Simulation summary

KGaGeO4 [I-4] | DFT (PBEsol) (remark: without LO-TO splitting) | maximum zone-center phonon frequency (no LO-TO splitting): 842 cm^-1
Sn4Co2Pd [No. 12] | DFT (PBEsol) (remark: without LO-TO splitting) | maximum zone-center phonon frequency (no LO-TO splitting): 242 cm^-1
WYO4 [No. 88] | PET-MAD-S 1.6 (machine-learned potential) (remark: without LO-TO splitting) | maximum zone-center phonon frequency (no LO-TO splitting): 921 cm^-1
HgCd2O3 [No. 44] | DFT (PBEsol) (remark: without LO-TO splitting) | maximum zone-center phonon frequency (no LO-TO splitting): 447 cm^-1